Computed values

Task: estimate the r2SCAN result for Na₂Pd₃O₄ (space group Immm).
Answer: me* along b 0.92 mₑ, me* along a 3.3 mₑ and me* along c 44 mₑ

Q: What does r2SCAN give for Nb₄FeBi₂ (space group I4/mcm)?
A: The magnitude of the spin contribution to the iron magnetic moment in the presence of SOC is 2.45 μ_B.